DFT results

Calculations on the aqueous equilibrium [Pd(H2O)4]²⁺ + C3H3N2⁻ ⇌ [Pd(C3H4N2)(OH)(H2O)2]⁺ + H2O (ligand, in any protonation state: imidazole) with ωB97M-V/C-PCM//B3LYP-D4 with no outer waters (remark: the same calculation in ωB97M-V/SMD missed its lab check) yield a base-10 logarithm of the binding constant K at 25 °C of 38.2.
Calculations on the aqueous equilibrium [Mg(H2O)6]²⁺ + C6H4O2²⁻ ⇌ [Mg(C6H4O2)(H2O)4] + 2 H2O (ligand, in any protonation state: catecholate) with ωB97M-V/SMD//B3LYP-D4 with no outer waters (remark: this method missed its lab check; the method's mean absolute error on like measurements is 8.1 log units) yield a base-10 logarithm of the binding constant K at 25 °C of 20.4 and a standard Gibbs free energy of reaction at 25 °C of -116.5 kJ/mol.
With r2SCAN-D4/SMD//B3LYP-D4 with no outer waters, we obtain for the aqueous equilibrium [Cu(H2O)6]²⁺ + CN⁻ ⇌ [Cu(CN)(H2O)4]⁺ + 2 H2O (ligand, in any protonation state: cyanide) (remark: the same calculation in ωB97M-V/SMD missed its lab check; the method's mean absolute error on like measurements is 8.8 log units) a base-10 logarithm of the binding constant K at 25 °C of 16.8.
Calculations on the reaction [Ga(H2O)6]³⁺ + HO2⁻ ⇌ [Ga(HO2)(H2O)5]²⁺ + H2O in aqueous solution (ligand, in any protonation state: peroxide) with LC-ωPBE-D3(BJ)/SMD//B3LYP-D4 with no outer waters (remark: the same calculation in ωB97M-V/SMD missed its lab check; the method's mean absolute error on like measurements is 8.8 log units) yield a base-10 logarithm of the binding constant K at 25 °C of 20.3.
Calculations on aqueous-phase ligand substitution ([Ag(H2O)4]⁺ + NH2OH → [Ag(NH2OH)(H2O)2]⁺ + 2 H2O) (ligand, in any protonation state: hydroxylamine) with r2SCAN-D4/SMD//B3LYP-D4 with 12 explicit outer waters (remark: the same calculation in ωB97M-V/SMD missed its lab check; the method's mean absolute error on like measurements is 1.9 log units) yield a base-10 logarithm of the binding constant K at 25 °C of 1.5.
With r2SCAN-D4/SMD//B3LYP-D4 with 12 explicit outer waters, we obtain for the aqueous equilibrium [In(H2O)6]³⁺ + Cl⁻ ⇌ [InCl(H2O)5]²⁺ + H2O (remark: the same calculation in ωB97M-V/SMD missed its lab check; the method's mean absolute error on like measurements is 1.9 log units) a base-10 logarithm of the binding constant K at 25 °C of 1.1.
With r2SCAN-D4/SMD//B3LYP-D4 with 12 explicit outer waters, we obtain for the reaction [In(H2O)6]³⁺ + C3H5NO2S²⁻ ⇌ [In(C3H5NO2S)(H2O)4]⁺ + 2 H2O in aqueous solution (ligand, in any protonation state: L-cysteinate) (remark: the same calculation in ωB97M-V/SMD missed its lab check; the method's mean absolute error on like measurements is 1.9 log units) a base-10 logarithm of the binding constant K at 25 °C of 18.9.
Calculations on the formation of [Ir(NH3)4(H2O)2]³⁺ from [Ir(NH3)3(H2O)3]³⁺ and NH3 in water with loss of H2O with r2SCAN-D4/SMD//B3LYP-D4 with no outer waters (remark: the same calculation in ωB97M-V/SMD missed its lab check; the method's mean absolute error on like measurements is 8.8 log units) yield a base-10 logarithm of the binding constant K at 25 °C of 12.0.
Calculations on the formation of [Co(NH3)3(H2O)3]³⁺ from [Co(NH3)2(H2O)4]³⁺ and NH3 in water with loss of H2O with LC-ωPBE-D3(BJ)/SMD//B3LYP-D4 with no outer waters (remark: the same calculation in ωB97M-V/SMD missed its lab check; the method's mean absolute error on like measurements is 8.8 log units; a species may have a lower form) yield a base-10 logarithm of the binding constant K at 25 °C of 13.3.
With PBE0-D3(BJ)/SMD//B3LYP-D4 with no outer waters, we obtain for the aqueous equilibrium [Cu(H2O)6]²⁺ + C5H7O2⁻ ⇌ [Cu(C5H7O2)(H2O)4]⁺ + 2 H2O (ligand, in any protonation state: acetylacetonate) (remark: the same calculation in ωB97M-V/SMD missed its lab check; the method's mean absolute error on like measurements is 8.8 log units) a base-10 logarithm of the binding constant K at 25 °C of 20.6.
With LC-ωPBE-D3(BJ)/SMD//B3LYP-D4 with no outer waters, we obtain for the aqueous equilibrium [Cu(C2H3N3)(H2O)2]⁺ + C2H3N3 ⇌ [Cu(C2H3N3)2]⁺ + 2 H2O (ligand, in any protonation state: 1,2,4-triazole) (remark: the same calculation in ωB97M-V/SMD missed its lab check; the method's mean absolute error on like measurements is 8.8 log units) a base-10 logarithm of the binding constant K at 25 °C of 6.2.
Calculations on the formation of [Ru(N2H4)(H2O)5]³⁺ from [Ru(H2O)6]³⁺ and N2H4 in water with loss of H2O (ligand, in any protonation state: hydrazine) with ωB97M-V/C-PCM//B3LYP-D4 with no outer waters (remark: the same calculation in ωB97M-V/SMD missed its lab check) yield a base-10 logarithm of the binding constant K at 25 °C of 16.4.
With r2SCAN-D4/SMD//B3LYP-D4 with 12 explicit outer waters, we obtain for the reaction [Fe(H2O)6]³⁺ + NO2⁻ ⇌ [Fe(NO2)(H2O)5]²⁺ + H2O in aqueous solution (ligand, in any protonation state: nitrite) (remark: the same calculation in ωB97M-V/SMD missed its lab check; the method's mean absolute error on like measurements is 1.9 log units) a base-10 logarithm of the binding constant K at 25 °C of 1.5.
With r2SCAN-D4/SMD//B3LYP-D4 with 12 explicit outer waters, we obtain for the aqueous-phase conversion of [TiCl(H2O)5]³⁺ to [TiCl2(H2O)4]²⁺ by coordination of Cl⁻ and loss of H2O (remark: the same calculation in ωB97M-V/SMD missed its lab check; the method's mean absolute error on like measurements is 1.9 log units) a base-10 logarithm of the binding constant K at 25 °C of -5.2.
With ωB97M-V/C-PCM//B3LYP-D4 with no outer waters, we obtain for the reaction of aqueous [Sr(H2O)9]2+ with F- to form [SrF(H2O)7]+ and 2 H2O (remark: the same calculation in ωB97M-V/SMD missed its lab check) a base-10 logarithm of the binding constant K at 25 °C of 10.6.
Calculations on the reaction [Ru(C2H3O2)(H2O)5]²⁺ + C2H3O2⁻ ⇌ [Ru(C2H3O2)2(H2O)4]⁺ + H2O in aqueous solution (ligand, in any protonation state: acetate) with LC-ωPBE-D3(BJ)/SMD//B3LYP-D4 with no outer waters (remark: the same calculation in ωB97M-V/SMD missed its lab check; the method's mean absolute error on like measurements is 8.8 log units) yield a base-10 logarithm of the binding constant K at 25 °C of 12.2.